Calculated properties

monoclinic Bi₃InTe₆ (Cm, monoclinic) was studied in r²SCAN+rVV10, where its density equals 7.34 g/cm³, its decomposition energy ΔEd (compound minus competing phases) equals 14 meV atom⁻¹ and its cohesive energy of the solid equals 2.82 eV per atom.